Cs2H9Mg3Rb [R-3m] by r2SCAN meta-GGA -> electron band mass 0.41 m_e
TiCd [P4/nmm] by r2SCAN meta-GGA -> interband ε2 averaged over 800–2500 nm 37
K2O3Pb2 [I213] by r2SCAN meta-GGA -> electron band mass 0.51 m_e
KMnO5Y2 [Immm] by r2SCAN+U -> net magnetization 0.0 μ_B/atom
IrSnTe [P21] by r2SCAN meta-GGA -> electron effective mass for density of states calculations 2.1 m_e, electron effective density of states (Nc) at 300 K 7.8e+19 cm^-3, energy separation to the next conduction band 0.06 eV, mh* 0.43 m_e, density of states effective mass of holes 1.2 m_e, effective valence band density of states (300 K) 3.4e+19 cm^-3
COTi4 [I41md] by r2SCAN meta-GGA -> reflectivity at 450 nm 46 %, reflectivity at 550 nm 50 %, reflectivity at 633 nm 51 %, reflectivity at 650 nm 50 %
Ag3La2Pd2 [C2/m] by r2SCAN meta-GGA -> ε′(633 nm) -1.4, imaginary part of the dielectric constant at a wavelength of 633 nm 13
Sc2MoInC [P4/mmm] by r2SCAN meta-GGA -> formation energy per atom -0.5 eV per atom